Q: What does HSE06 give for the PbCuF₄(010) surface (C2/m) (slab thickness = 5.7 Å) (remark: doubtful: the cells may differ in a second way, such as a distortion that only some of them made, so their differences needn't come from the stated change)?
A: The calculated energy band gap is 4.19 eV.